1. trigonal C$_{2}$Ge$_{7}$Si$_{3}$ (space group P3m1): PET-OMat-S (machine-learned potential) volume per atom 18.8 Å³/atom
2. rhombohedral Ru-Pt-Al compound RuPt$_{2}$Al$_{4}$ (space group R$\bar{3}$m), uniaxially strained by +2% along [0001], zero transverse strain: r2SCAN meta-GGA average DOS within approximately ±0.2 eV of the Fermi level 0.247 states/eV per atom, strain-induced change in total energy 5.430 meV per atom, stress along the uniaxial loading direction (positive for tension) 5.638 GPa